First-principles data

RPA@PBEsol//r2SCAN+rVV10 gives a substrate-free MoS2 monolayer with sulfur vacancies on 1/16 of its top-face S sites and adsorbed H2S (coverage 0.72 per nm², intact) (remark: not checked against measurements) an adsorption energy (negative if bound) of -0.03 eV.
CCSD(T)//ωB97X-D3(BJ) predicts that the gas-phase dissociation CuEt → Cu + C2H5 (remark: not checked against measurements) has a bond dissociation energy at 0 K of 2.32 eV.
DD-r2SCAN gives B at the Si position (B_Si) in alpha-quartz silica (in its lowest form at each charge) (remark: not checked against measurements) a transition level above valence band (0/-1) of 3.80 eV, a pressure coefficient of the transition level's height above the valence band (0/-1) of -51 meV/GPa and a pressure coefficient of the transition level's depth below the conduction band (0/-1) of 180 meV/GPa.
HSE06 on r2SCAN geometries gives a Zn atom (bonded to 4 O at 1.94 to 2.02 Å) in amorphous In-Zn-O with In:Zn = 1:3 (defect-free, quenched sample 2) (remark: such values missed their lab check; a learned potential made the glass) a quadrupole coupling C_Q of ⁶⁷Zn of 14.1 MHz.
r2SCAN meta-GGA predicts that the 180° domain wall on (11-20) in R3c LiTaO3 (the Y wall, at +1% biaxial strain across the polar axis) has a wall width 2ξ of a tanh profile of 2.9 Å.
GGA-PBEsol predicts that the band of the symmetric N-H stretch of weakly hydrogen-bonded NH2 bonded to Si (2 modes per cell) at the reacting site before the step N-H* + SiMe2(NMe2)2 → N-SiMe2(NMe2)* + HNMe2 on β-Si3N4(0001) surface terminated with 6.0 NH2 and 6.0 NH per nm² (1.5 nm² cell) (remark: not checked against measurements; rough, from few k-points) has an infrared intensity (per cell, summed over both in-plane directions) of 490 km/mol.
rev-vdW-DF2 predicts that Cl on S's site in free-standing monolayer MoSSe (Janus 2H) (remark: not checked against measurements) has a formation energy when neutral (from Cl2 gas and α-S) of 1.05 eV.
transition-state theory with Eckart tunneling on CCSD(T)//ωB97X-D3(BJ) gives the formation of ZrF3 and SiH3F from ZrF4 and SiH3 via gas-phase abstraction (remark: not checked against measurements; its basis overbinds saddles with such heavy atoms, so the barrier is probably too low) a log10 of the rate constant in cm³ molecule⁻¹ s⁻¹ (100 °C, high-pressure limit) of -19.2, a log10 of the rate constant in cm³ molecule⁻¹ s⁻¹ (200 °C, high-pressure limit) of -17.8, a log10 of the rate constant in cm³ molecule⁻¹ s⁻¹ (300 °C, high-pressure limit) of -16.8 and a log10 of the rate constant in cm³ molecule⁻¹ s⁻¹ (400 °C, high-pressure limit) of -16.2.
ωB97M(2)//PBE0-D3(BJ) gives the gas-phase reaction MoCl6 + H2O → MoCl5(OH) + HCl (remark: not checked against measurements) a reaction enthalpy at 298 K of -10.0 kJ/mol.
RPBE gives interfacial Cu in the Ir(111)/N-TiN(111) coincidence interface (N-terminated TiN) (one solute atom per 1.02 nm², matched at 16:13 surface cells, rotated by 13.9°, TiN strained by 0.8% and 0.8%) (remark: the same calculation in r2SCAN missed its lab check; an idealized interface, with no sites tried inside the TiN) a Rice-Wang change in the work of separation per solute atom (negative if embrittling) (solute on the Ir fracture surface) of -1.13 eV.
ωB97M-V//ωB97X-D3(BJ) predicts that gaseous SnMe2Cl2 (name: dichlorodimethyltin) has a C 2p share of the orbital emptied by vertical ionization of 48 %, a Cl 3p share of the orbital emptied by vertical ionization of 39 %, a Sn 5p share of the orbital emptied by vertical ionization of 5 % and a root-mean-square radius of the orbital emptied by vertical ionization of 2.3 Å.
r2SCAN+rVV10 gives a slab model of the monoclinic ZrO2 (010) surface (P21/c, free-standing, 6 cation layers) (with 2 HCl taken up on each face per 27 Å² cell) (remark: not checked against measurements) a mean cation Bader charge in cation layer 1 (counted from the surface, mean of both faces) of 2.63 e, a mean cation Bader charge in cation layer 2 (counted from the surface, mean of both faces) of 2.67 e and a mean cation Bader charge in cation layer 3 (counted from the surface, mean of both faces) of 2.67 e.